With DFT-PBEsol, we obtain for Ti2ZnN in P63/mmc (+1.2% uniaxial strain along [1-100]) a near-Fermi-level density of states (DOS, window half-width ≈ 0.2 eV) of 0.510 states/eV per atom, a strain energy of 1.471 meV atom⁻¹ and a tension-positive uniaxial stress of 3.273 GPa.
With DFT (LDA), we obtain for ZnSi3 in P-6m2 a cell volume per atom of 14.2 Å3/atom.
Calculations on In3IrMg3Ni2 in P-62m, hexagonal with optB88-vdW yield a near-Fermi-level density of states (DOS, window half-width ≈ 0.2 eV) of 0.421 states/eV per atom.
Calculations on Mg3HgTe4 in P-43m (+1.5% uniaxial strain along [001]) with AM05 yield a strain energy of 0.494 meV atom⁻¹ and a tension-positive uniaxial stress of 0.319 GPa.
With DFT (LDA), we obtain for As2BaCu in Cmcm, orthorhombic (under biaxial strain of -1% in the (001) plane) a computed E_gap of 0.00 eV.
With DFT-r2SCAN, we obtain for CSi5 in P3m1, trigonal a length of lattice vector a of 3.598 Å, a lattice parameter c of 8.977 Å, a mass density of 2.516 g/cm³, a mean nearest-neighbour distance of 2.130 Å, a shortest bond length from C to its first coordination sphere of 1.915 Å and a d_max from C to its first coordination shell of 2.152 Å.
With DFT-r2SCAN, we obtain for Cd3Hg2S4Te in Imm2, orthorhombic (under biaxial strain of -3% in the (100) plane) a length of lattice vector a of 4.160 Å, a length of lattice vector b of 4.426 Å, a lattice parameter c of 28.87 Å, a mass density of 6.212 g/cm³, a mean nearest-neighbour distance of 2.566 Å and a shortest bond length from Hg to its first coordination sphere of 2.556 Å.
With HSE06+D3(BJ), we obtain for S4SnTi in P-3m1, trigonal ((0001) biaxial strain, ε∥ = +2.25%, ε⊥ = 0) a computed Eg^dir of 1.395 eV.
Calculations on MnO2Se2Sr2Zn in Cm, monoclinic (lattice fixed to that of Sr2MnZnO2S2) with DFT-r2SCAN yield a mean nearest-neighbour distance of 2.151 Å and a mean Se-site bond distance (CN = 3) of 2.469 Å.
With DFT (LDA), we obtain for CsLiTe in P-6m2, hexagonal (remark: doubtful) a harmonic mean of the directional hole effective masses of 0.843 m_e.
Calculations on HI2K in I4/mcm, tetragonal (under biaxial strain of -1.5% in the (001) plane) with DFT-PBEsol (remark: without LO-TO splitting) yield a highest-frequency Γ mode without LO–TO splitting of 916 cm⁻¹.
With DFT-PBEsol, we obtain for NbPtGa in F-43m a lowest zone-centre optic mode frequency (negative when imaginary) of 191.4 cm⁻¹.
With EAM (force field), we obtain for Ti2NiPd2 in Cm a cell volume per atom of 15.4 Å3/atom.
With DFT-HSE06, we obtain for Al4BP5 in R3m, rhombohedral a computed E_gap of 1.88 eV.
With r²SCAN+D3(BJ), we obtain for gallium monochloride in Cmcm, orthorhombic (uniaxial [001] strain of +1.6%) (remark: doubtful: it relaxed to a cell whose proportions differ from the given one's by over 8%) a strain energy of 1.315 meV atom⁻¹ and a tension-positive uniaxial stress of 1.150 GPa.
With DFT-PBEsol, we obtain for AgAuC2N2S2 in Pmn21, orthorhombic a cell volume per atom of 19.9 Å3/atom.